Computed values

crystal; symmetry; theory; theoretical minimum direct band gap [eV]
InGaAl2Sb4; P-4m2; r2SCAN0; 1.925